Calculated properties

Compound	Theory	Remark	Distance to the closest Pt atom at the energetically most favorable site [Å]	Adsorption height at the most stable site, measured from the clean surface's topmost atom [Å]	QTAIM (Bader) charge at the minimum-energy site [e]	Unsigned Hirshfeld spin moment of the adatom in its ground-state adsorption site [μ_B]	ΔE_hcp-fcc [eV]
single Au adatom on Pt(111) with both in-plane lattice constants reduced by 1.5%	r²SCAN+rVV10	the program warned about an electronic state	2.66	2.07	0.04	0.00	0.108